When Al2W2O7 (No. 12) (lattice parameters set to Al2Hf2O7 values) is calculated with TASK, the D(E) averaged from about 0.4 eV below to about 0.4 eV above E_F is 0.458 states/eV per atom.

When TaSn3Se8 (No. 10) is calculated with DFT-LDA, the D(E) averaged from about 0.4 eV below to about 0.4 eV above E_F is 0.266 states/eV per atom.

When FePd3Pt5 (Imm2) (no spin) is calculated with TASK, the D(E) averaged from about 0.4 eV below to about 0.4 eV above E_F is 1.685 states/eV per atom.

When TaMoCN (No. 156) ((0001) plane strained biaxially by +0.5%) is calculated with GGA-PBEsol, the D(E) averaged from about 0.4 eV below to about 0.4 eV above E_F is 0.406 states/eV per atom, the strain energy per atom is 1.139 meV/atom and the direction-averaged in-plane stress σ_ip (positive for tension) is 3.570 GPa.

We ran WC on SnPtS2Te2 (No. 44) (uniaxially strained by -2% along [010]) and found that its D(E) averaged from about 0.4 eV below to about 0.4 eV above E_F is 0.238 states/eV per atom.

When Pd2Cu7Sn3 (No. 44) is calculated with HLE17, the D(E) averaged from about 0.4 eV below to about 0.4 eV above E_F is 0.298 states/eV per atom.

When Pd3Te8 (No. 148) (uniaxially strained by +0.8% along [0001]) is calculated with rSCAN, the D(E) averaged from about 0.4 eV below to about 0.4 eV above E_F is 0.513 states/eV per atom.

When VMo3S7Se (No. 8) (-3% axial strain along [001] at fixed cross-section) is calculated with r2SCAN+D3(BJ), the D(E) averaged from about 0.4 eV below to about 0.4 eV above E_F is 0.302 states/eV per atom, the strain energy per atom is 11.56 meV/atom and the uniaxial tensile stress (negative in compression) is -7.068 GPa.

When PuTl3 (No. 221) is calculated with r²SCAN, the D(E) averaged from about 0.4 eV below to about 0.4 eV above E_F is 1.532 states/eV per atom and the maximum local spin moment is 5.612 μ_B.

When Nb2Sn3SSe9 (No. 156) ((0001) plane strained biaxially by +1.5%) is calculated with rev-vdW-DF2, the D(E) averaged from about 0.4 eV below to about 0.4 eV above E_F is 0.338 states/eV per atom, the strain energy per atom is 4.337 meV/atom and the direction-averaged in-plane stress σ_ip (positive for tension) is 1.897 GPa.

When Sr4Pd8Bi3Sb (No. 42) ((010) plane strained biaxially by +3%) is calculated with rev-vdW-DF2, the D(E) averaged from about 0.4 eV below to about 0.4 eV above E_F is 0.477 states/eV per atom.

We ran vdW-DF3-opt1 on NiCu10Al3 (No. 156) (at 16 gigapascals) (remark: doubtful) and found that its D(E) averaged from about 0.4 eV below to about 0.4 eV above E_F is 0.377 states/eV per atom.

When ZrPt6Ag (No. 65) (P4/mmm configuration) is calculated with r²SCAN, the D(E) averaged from about 0.4 eV below to about 0.4 eV above E_F is 0.761 states/eV per atom.

When Zr4NiPd3P4 (No. 42) is calculated with rev-vdW-DF2, the D(E) averaged from about 0.4 eV below to about 0.4 eV above E_F is 0.562 states/eV per atom.

We ran DFT-LDA on Ca2CrP3 (P-1) and found that its D(E) averaged from about 0.4 eV below to about 0.4 eV above E_F is 0.442 states/eV per atom.

We ran OFR2 on Ta2Sn3S6Se4 (No. 156) (at 1.5 gigapascals) and found that its D(E) averaged from about 0.4 eV below to about 0.4 eV above E_F is 0.268 states/eV per atom.